Calculated properties

formula; space group; theory; calculated smallest direct gap [eV]; calculated energy gap including spin-orbit interaction [eV]
Sr3PbH2; Cmcm; r2SCAN+rVV10; 0.38; 0.18